Simulation summary

HfSnS4, 2D sheet; HSE; electron affinity: 5.99 eV